DFT results

| crystal | space group | case | theory | strain at the best simple match to MgO(001) [%] | strain at the best match to MgO(001) that keeps its symmetry [%] | smallest cell that fits MgO(001) within 2% [Å²] |
|---|---|---|---|---|---|---|
| CaMoF6 | Fm-3m, no. 225 | substrate: MgO(001) | r²SCAN | 0.1 | 0.1 | 35 |